Crystal; Space group; Theory; Remark; Formation energy referenced to the Pm phases of In5BAs6 and Ga5BAs6 [meV atom⁻¹]
In4GaBAs6; Pm; HSE06 hybrid DFT; doubtful: it includes the strain energy of another functional's geometry; 12.80